Simulation summary

| crystal | space group | functional | result |
|---|---|---|---|
| CaCO3·6H2O | C2/c | r²SCAN+rVV10 | elastic constant (C46) -0.1 GPa |
| Nb$_6$SrK$_2$Cl$_{18}$ | R$\bar{3}$ | r²SCAN | mean Bader charge (K) 0.90 e; mean Bader charge (Sr) 1.66 e; mean Bader charge (Nb) 1.39 e; mean Bader charge (Cl) -0.66 e |